Computed values

compound, space group, system, functional, remark, result, measured
Si3AsP2, -, two-dimensional crystal, PBE+D3(BJ), -, electron affinity (EA) 3.93 eV, -
HfTi2N3, P-3m1, -, optB88-vdW, -, electronic density of states near the Fermi level (within about 0.4 eV) 0.361 states/eV per atom, -
Cd2PI, R3m, -, DFT-PBEsol, -, volume per atom 30.9 Å³ per atom, -
VSe, P63/mmc, -, r2SCAN+rVV10, not the ground state, net spin moment 1.29 μB per atom, -
Hg2ZnTe3(0 1 0) surface, Imm2, 6.9 Å film, PBEsol+D3, -, IP 4.99 eV, -
ordered ZnSe0.5Te0.5, P-4m2, "neutral Te vacancy, 32-atom cell, from the pure elements", PET-MAD-S 1.6 (machine-learned potential), -, formation energy 3.25 eV, -
PtCoCu4Ni2, P4/mmm, -, EAM (force field), -, mixing enthalpy with respect to P4/mmm PtCoNi6 and P4/mmm PtCoCu6 7.645 meV atom⁻¹, -
hcp Al(10-10) surface, -, 9.8 Å film, WC, -, E_vac − E_F 4.13 eV, "Al (fcc, Fm-3m): work function 4.17 eV (polycrystal, mean of 3 measurements)"
β-Si3N4, P63/m, "O substitutional on N (site 2 of 2), 1 in 16", DFT-r2SCAN, -, substitution energy 1.52 eV, -
scheelite-type ZrGeO4(0 0 1) surface, -, 10.5 Å film, DFT-PBEsol, -, electron affinity (EA) 3.77 eV, -
NbWSe4, P-6m2, "neutral Se vacancy (next to 3 Nb), 24-atom cell, from the pure elements", PET-MAD-S 1.6 (machine-learned potential), doubtful: it includes the strain energy of another functional's geometry, formation energy 2.65 eV, -
BaFe2P2O8, P-1, -, vdW-DF-C09, doubtful: it includes the strain energy of another functional's geometry, enthalpy of formation -2.22 eV/atom, -
Pt3NiSi4, P21/m, "(010) surface, 5.3 Å film", MACE-MPA-0 (machine-learned potential), -, surface energy 1.47 J/m2, -
ZrTi2N3(1 1 0) surface, I4/mmm, 6.5 Å film, DFT-r2SCAN, -, electronic density of states near the Fermi level (within about 0.2 eV) 0.375 states/eV per atom, -
InSb3Se3Te3, R3m, "Sn substitutional on Sb (site 2 of 3), 16.7% Sn", PBE+D3(BJ), -, unit-cell parameter a 4.158 angstrom; c 56.51 angstrom; avg. dopant–NN distance (6 neighbors) 2.933 angstrom; ΔV_atom/V_atom -0.730 %, -
Si3H, -, "neutral H vacancy in a sheet, 32-atom cell", vdW-DF2, doubtful, IP 5.07 eV, -
Al3In2GaTe3Se3, -, two-dimensional crystal, rSCAN, -, calculated energy gap 2.23 eV, -
AlGa2As3, Imm2, "Sn substitutional on Ga, 1 in 10", PET-OMat-S (machine-learned potential), -, substitution energy 0.87 eV, -
SnO2(1 0 0) surface, I4/m, 10.7 Å film, PBEsol+D3(BJ), -, electron affinity (EA) 6.36 eV, SnO2 (P42/mnm): electron affinity 4.8 eV
In2GaAlSb4(0 1 0) surface, Cm, 4.5 Å film, DFT-r2SCAN, -, surface energy 0.42 J/m2, -
MoSeTe, P3m1, "sheet, 2 layers", optB88-vdW, doubtful, IP 5.71 eV, -
Sn4Se5S3, Cm, -, PBE+D3(BJ), -, unit-cell parameter a 13.07 angstrom; lattice constant b 7.553 angstrom; c 5.948 angstrom; volumetric mass density 5.464 g/cm^3; mean nearest-neighbour (NN) spacing 2.652 angstrom; lattice angle β of the conventional cell 90.31 degrees, -
MnCoF4, Cmmm, -, DFT-PBEsol, not the ground state, bulk modulus 102 GPa, -
hcp Au, P63/mmc, "(0001) surface, 12.2 Å film", DFT (LDA), "doubtful: the k-mesh, or the interpolation on it, may be too coarse", E_vac − E_F 5.68 eV, Au (Fm-3m): work function 5.1 eV (approximate)